We ran DFT-r2SCAN on a neutral Te vacancy defect (site 6 of 8) in ordered Mg$_{0.125}$Cd$_{0.375}$Hg$_{0.5}$Te (Pm, #6) (32-atom host supercell) and found that its mean outward relaxation of the nearest neighbours around the defect is -0.062 angstrom and its maximum atomic displacement in the host lattice is 0.942 angstrom. We ran DFT-r2SCAN on neutral antisite Ru on the Y sublattice (next to 6 Rh and 2 Ru) in Y$_{6}$RuRh$_{5}$ (Cmmm, #65) (36-atom host supercell) and found that its mean outward relaxation of the nearest neighbours around the defect is -0.066 angstrom and its maximum atomic displacement in the host lattice is 0.209 angstrom. When a neutral Mg vacancy (site 3 of 3) in Mg5Ni3O8 (R-3m) (32-atom cell) is calculated with DFT-r2SCAN, the mean outward relaxation of the nearest neighbours around the defect is 0.178 angstrom and the maximum atomic displacement in the host lattice is 0.238 angstrom. When a neutral Ga vacancy defect in Ti$_{5}$InGa$_{2}$ (I4/mcm, #140) (32-atom host supercell) is calculated with DFT-r2SCAN, the mean outward relaxation of the nearest neighbours around the defect is -0.021 angstrom and the maximum atomic displacement in the host lattice is 0.248 angstrom. We ran DFT-r2SCAN on neutral antisite Ni on the Si sublattice in Hf$_{2}$NiSi$_{2}$ (P4/mbm, #127) (30-atom host supercell) and found that its mean outward relaxation of the nearest neighbours around the defect is -0.014 angstrom and its maximum atomic displacement in the host lattice is 0.095 angstrom. We ran DFT-r2SCAN on a neutral Pd vacancy defect in MgLaPd$_{2}$ (R-3m, #166) (64-atom host supercell) and found that its mean outward relaxation of the nearest neighbours around the defect is 0.017 angstrom and its maximum atomic displacement in the host lattice is 0.149 angstrom. We ran DFT-r2SCAN on neutral antisite Al on the Sn sublattice in YAlSn$_{2}$ (P4/mmm, #123) (32-atom host supercell) and found that its mean outward relaxation of the nearest neighbours around the defect is -0.070 angstrom and its maximum atomic displacement in the host lattice is 0.111 angstrom. When a neutral As vacancy defect (site 1 of 2) in La$_{6}$GeAs$_{3}$S$_{2}$ (P-1, #2) (36-atom host supercell) is calculated with DFT-r2SCAN, the mean outward relaxation of the nearest neighbours around the defect is 0.056 angstrom and the maximum atomic displacement in the host lattice is 0.086 angstrom. We ran DFT-r2SCAN on a neutral In vacancy defect (site 3 of 6) in In$_{6}$Ga$_{2}$N$_{5}$As$_{3}$ (P3m1, #156) (48-atom host supercell) and found that its mean outward relaxation of the nearest neighbours around the defect is 0.400 angstrom and its maximum atomic displacement in the host lattice is 0.408 angstrom. We ran DFT-HSE06 on a neutral I vacancy defect (next to 1 Cs, 3 In and 2 K) in ordered Cs$_{0.5}$K$_{0.5}$InI$_{2}$ (P2/m, #10) (32-atom host supercell) and found that its mean outward relaxation of the nearest neighbours around the defect is -0.175 angstrom and its maximum atomic displacement in the host lattice is 0.879 angstrom. When a neutral F vacancy in Mn2SnF6 (P-31m) (27-atom cell) is calculated with DFT-HSE06, the mean outward relaxation of the nearest neighbours around the defect is 0.052 angstrom and the maximum atomic displacement in the host lattice is 0.462 angstrom. When a neutral Pt vacancy defect in Mg$_{3}$Pt$_{2}$Au (P4/mmm, #123) (54-atom host supercell) is calculated with DFT-r2SCAN, the mean outward relaxation of the nearest neighbours around the defect is -0.018 angstrom and the maximum atomic displacement in the host lattice is 0.065 angstrom. We ran DFT-r2SCAN on a neutral Se vacancy defect (4-fold site) in GeSe (Cm, #8) (30-atom host supercell) and found that its mean outward relaxation of the nearest neighbours around the defect is -0.459 angstrom and its maximum atomic displacement in the host lattice is 1.379 angstrom. We ran DFT-HSE06 on a neutral C-on-N antisite in AgNCO (R-3) (24-atom cell) and found that its mean outward relaxation of the nearest neighbours around the defect is 0.041 angstrom and its maximum atomic displacement in the host lattice is 0.206 angstrom. When neutral antisite As on the Li sublattice in LiCaAs (P4/nmm, #129) (24-atom host supercell) is calculated with DFT-PBEsol, the mean outward relaxation of the nearest neighbours around the defect is 0.046 angstrom and the maximum atomic displacement in the host lattice is 0.274 angstrom. We ran DFT-r2SCAN on neutral antisite Pd on the Sn sublattice in CaPd$_{2}$Sn (Pmmn, #59) (32-atom host supercell) and found that its mean outward relaxation of the nearest neighbours around the defect is -0.046 angstrom and its maximum atomic displacement in the host lattice is 0.171 angstrom. We ran r2SCAN+D3(BJ) on a neutral Hg vacancy defect (site 3 of 3) in CdHg$_{5}$S$_{6}$ (P1, #1) (24-atom host supercell) and found that its mean outward relaxation of the nearest neighbours around the defect is 0.608 angstrom and its maximum atomic displacement in the host lattice is 0.678 angstrom. We ran DFT-r2SCAN on a neutral Sb-on-Ge antisite in V6GeSb (Pm-3) (32-atom cell) and found that its mean outward relaxation of the nearest neighbours around the defect is 0.062 angstrom and its maximum atomic displacement in the host lattice is 0.063 angstrom. When a neutral In vacancy defect in Ir$_{7}$In (Fm-3m, #225) (32-atom host supercell) is calculated with DFT-r2SCAN, the mean outward relaxation of the nearest neighbours around the defect is -0.088 angstrom and the maximum atomic displacement in the host lattice is 0.088 angstrom. We ran DFT-r2SCAN on a neutral Pt vacancy (site 3 of 4) in Hf2Pt9Bi (P4/mmm) (24-atom cell) and found that its mean outward relaxation of the nearest neighbours around the defect is -0.033 angstrom and its maximum atomic displacement in the host lattice is 0.132 angstrom. When neutral antisite Sr on the Ba sublattice in Ba$_{3}$Sr$_{3}$AgZn$_{2}$ (P31m, #157) (27-atom host supercell) is calculated with DFT-r2SCAN, the mean outward relaxation of the nearest neighbours around the defect is -0.064 angstrom and the maximum atomic displacement in the host lattice is 0.168 angstrom. When a neutral Tl vacancy defect in Li$_{2}$TlI$_{3}$ (P-4m2, #115) (48-atom host supercell) is calculated with DFT-r2SCAN, the mean outward relaxation of the nearest neighbours around the defect is 0.064 angstrom and the maximum atomic displacement in the host lattice is 0.228 angstrom. We ran DFT-HSE06 on neutral antisite Sb on the Br sublattice (site 2 of 3) in Sr$_{4}$SbBr$_{5}$ (C2/m, #12) (30-atom host supercell) and found that its mean outward relaxation of the nearest neighbours around the defect is 0.061 angstrom and its maximum atomic displacement in the host lattice is 1.151 angstrom. We ran DFT-r2SCAN on a neutral La vacancy defect in ordered LaCuGe$_{0.5}$Sn$_{0.5}$ (P-6m2, #187) (24-atom host supercell) and found that its mean outward relaxation of the nearest neighbours around the defect is -0.002 angstrom and its maximum atomic displacement in the host lattice is 0.215 angstrom.